{"compound": "methyl-terminated OSG (SiCOH) with Me/Si = 1.0 (Si22C22O33H66 cell)", "system": "reaction Si-CH3 + HBr → Si-Br + CH4 of one molecule with one Si-CH3 bond, at a representative bond of 1.84 Å, the attacked Si has O at 1.62, 1.63 and 1.63 Å and C at 1.84 Å, the leaving C has 3 H and 1 Si at angles of 111°, 111°, 111° to the bond", "method": "rev-vdW-DF2 on r2SCAN+rVV10 geometries", "remark": "the same calculation in r2SCAN+rVV10 missed its lab check on reaction energies; the glass is a bond-switching model", "net reaction energy (zero at infinitely separated molecule and glass, byproduct evolved as free gas, exothermic negative) [eV]": -0.96}